Calculated properties

compound & symmetry & case & method & remark & result \\
\hline
pristine surface of amorphous Al$_2$O$_3$ & - & surface Al atom (bonded to 5 O; 2.4 Å below the adsorbate-free surface's top heavy atom) beside intact adsorbed HfCl4, coverage 0.90 × 10¹⁴ cm⁻² & r²SCAN on r²SCAN+rVV10 geometries & one small patch, and a learned potential made the glass; at best metastable, as a reacted form is lower & Bader atomic charge q(Al) in the electronic ground state 2.51 e; q$_{Bader}$(Al) with the core hole (hole charge included) 2.96 e \\
gas-phase reaction AlH(CH3)Cl → Al(CH3) + HCl & - & - & transition-state theory on CCSD(T)//PBE0-D3(BJ) with Lindemann falloff & the same calculation in ωB97M-V missed its lab check on main-group rates & log10(k$_{uni}$/s⁻¹) at 300 °C, 100 Pa N$_2$ buffer gas -14.2 \\
breakup of a C6 chain into CCCC and C2 (all adsorbed) on the cobalt/silicon-terminated (100) face of CoSi & - & chain-C6: a chain of bare carbon atoms & rev-vdW-DF2 & this method missed its lab check; the barrier may be far too high, as the path may not begin at the reactant's lowest pose & forward barrier E$_a$,fwd, referenced to the adsorbed reactant 0.99 eV \\
2H-MoS2 & P63/mmc & C on S's site, 2H polytype, at the measured lattice, charge 0, C3v symmetry, local vibrational mode: the highest of 2, 2-fold degenerate & r²SCAN & - & fraction of the mode's kinetic energy localized on the defect's C atom 0.92; fraction of the mode's kinetic energy on a Mo atom 2.01 Å from the defect's C atom 0.02; fraction of the mode's kinetic energy on a Mo atom 2.02 Å from the defect's C atom 0.02 \\
a 4-layer stack of BN in Ab Ca Bc Cb stacking & - & sites lettered from the bottom, anions in capitals & r²SCAN+rVV10 & not checked against measurements & E$_{VBM}$ − E$_{vac}$ (top-side vacuum, k at 0.95 of Γ→K) -6.094 eV; VBM weight on layer 1 from the bottom 0.00 %; VBM weight on layer 2 from the bottom 1 %; VBM weight on layer 3 from the bottom 38 %; VBM weight on layer 4 from the bottom 61 %; conduction band edge at M with respect to the vacuum level above the slab -1.280 eV \\
InGaZnO$_4$ & P2/m & Vac$_{\mathrm{In}}$-Al$_{\mathrm{Zn}}$ complex, Ga and Zn ordered in rows, charge -1, spin 1/2, on the In site with 6 O at a mean 2.19 Å, about Cs symmetry, nucleus: O with 1 Zn at 2.02 Å and 2 In at 2.22 to 2.23 Å, with the most spin & DD-PBE0 on HSE06 geometries & - & ¹⁷O isotropic hyperfine coupling constant -50.6 MHz; oxygen-17 anisotropic hyperfine constant b, defined by A∥ = a + 2b -133 MHz; electric quadrupole interaction constant eQV_zz/h of O-17 -14.6 MHz; net spin within the atom's Voronoi cell 0.928 electrons \\
gas-phase reaction SiH3(NHMe) → SiH2 + MeNH2 & - & - & PBE0-D3(BJ) & - & imaginary frequency of the transition state (absolute value) 1555 cm⁻¹; interatomic distance between silicon and hydrogen in the transition state, for the bond that breaks 1.621 Å; interatomic distance between silicon and nitrogen in the transition state, for the bond that breaks 1.867 Å; d(N-H) of the forming bond in the transition state 1.378 Å \\
SiOCH(CH2N(CH3)2)(CH3) adsorbed on Ni/Si-terminated NiSi(111) precovered with 7.8 O per nm² & - & in-plane cell area 1.16 nm² & rev-vdW-DF2 & the surface itself rearranges; the layer rearranges into a lower form than its reference; the search may have missed a lower arrangement of the layer & adsorbate net charge from Bader charge analysis 0.19 e; adsorption-induced work function change -1.51 eV; upper end of the adsorbate's harmonic vibrational spectrum 3069 cm⁻¹ \\
bare Ru(0001) & - & C atom (in C14H17Ru; bonded to 3 C and Ru; C-C 1.44 to 1.50 Å, C-Ru 2.18 Å) of the adsorbed product of the step Ru(EtCp)2 → C14H17Ru* + H* (Ru(EtCp)2 dissociates at a C-H bond of an ethyl's CH3), coverage 0.99 per nm² & RPBE ΔSCF on r²SCAN+rVV10 geometries & not checked against measurements; the product may have lower forms & core-level C 1s binding-energy shift (relative to C bonded to 3 C and Ru in gaseous Ru(EtCp)2, after adding the adsorbate-free surface's work function) 0.28 eV \\
amorphous SiO$_2$ network & - & one Cl2 molecule, lowest-energy solute site in one amorphous cell, centred 3.43 Å from the nearest atom of the solute-free host, minimum solute–host separation r(Cl–O) = 2.90 Å & PBE0-D3(BJ) on r²SCAN+rVV10 geometries & not checked against measurements; a learned potential made the glass & solution energy (relative to the free gas, negative if bound) -0.60 eV \\
c-Si & - & Se$_{\mathrm{Si}}$-Se$_{\mathrm{Si}}$ complex, net magnetization 0 μB (q = +2), 1 μB (q = +1) & DD-r²SCAN & such barriers missed their lab check, and real ones can be far lower & Marcus barrier for conduction-band electron capture by the +2 charge state 1.86 eV \\
isolated AlN(10-10) slab of 6 cation planes built from the P6_3mc wurtzite phase & - & biaxial strain ε = +2%, bare surfaces & LDA on r²SCAN+rVV10 geometries & not checked against measurements & specific surface energy (mean of both faces, relative to the equally strained crystal) 2.19 J/m^2; energy relative to the bulk wurtzite (P63mc) phase without strain 391.9 meV per cation; energy of the equally strained crystal that it was cut from relative to the bulk wurtzite (P63mc) phase without strain 26.6 meV per cation; abs(E$_{vac}$(top face) − E$_{vac}$(bottom face)) 0.00 eV \\
MoO2F adsorbed on Mo(110) & - & - & RPBE//rev-vdW-DF2 & the same calculation in rev-vdW-DF2 missed its lab check on binding energies & Gibbs adsorption energy within the harmonic approximation at 200 °C and 10 Pa -2.41 eV; Gibbs adsorption energy within the harmonic approximation at 300 °C and 10 Pa -2.13 eV; Gibbs adsorption energy within the harmonic approximation at 400 °C and 10 Pa -1.85 eV \\
gaseous RuCl3(NH2) & - & name: amidotrichlororuthenium & B2GP-PLYP-D3(BJ)//ωB97X-D3(BJ) & not checked against measurements & adiabatic ionization energy 8.79 eV; vertical electron affinity 1.96 eV \\
OH⁻-induced splitting of Si(OH)$_2$F-OSi(OH)$_3$ (SiO$_2$ model cluster) at its Si–O bond under aqueous conditions & - & no further explicit waters, etchant at 1 mol/L, associative path & ωB97M-V/SMD//B3LYP-D4 & this method missed its lab check; with so few waters the separated reactants lie too high, so the etchant seems too reactive & G(reactant complex) − G(separated reactants) at 25 °C -77.3 kJ/mol; Gibbs free energy difference ΔG at 25 °C of transition state 1 (Si-O formation accompanied by H transfer) with respect to the sum of the isolated reactants -44.1 kJ/mol; ΔG of the adduct intermediate with respect to the separate reactants at 25 °C -85.4 kJ/mol; Gibbs free energy of TS2 (Si–O bond cleavage) relative to the separated reactants at 25 °C -46.9 kJ/mol; G$_{rel}$ of the product complex (25 °C, reference: infinitely separated reactants) -61.2 kJ/mol \\
unsupported ultrathin film of rutile-phase TiO$_2$ (P42/mnm) consisting of 6 cation planes parallel to (101) & - & 2×1 supercell, 2 HF adsorbed on each surface per 50 Å² cell & r²SCAN+rVV10 & not checked against measurements & average bond length d$_{avg}$ of F at the surface (cation coordination number 1) 1.83 Å; Bader charge averaged over surface F atoms with 1 cation–F bond -0.68 e; average bond length of 2-fold coordinated surface O 1.81 Å; mean net Bader charge of surface O coordinated to 2 metal atoms -1.05 e; average bond length of 3-fold coordinated surface O 1.99 Å; mean net Bader charge of surface O coordinated to 3 metal atoms -1.18 e \\